(10-10) Co3 Ga1 Sc2 surface (space group P63/mmc, hexagonal), film 12.9 angstroms in thickness by DFT-PBEsol → surface energy per unit area 2.25 J/m2